Simulation summary

1. Na2GeP2S6 (#149): DD-RSH-CAM with spin-orbit coupling computed band gap 3.08 eV
2. LiF (#194): HSE06 computed band gap 9.90 eV; vs measured: LiF (NaCl structure, Fm-3m): band gap = 13.6 eV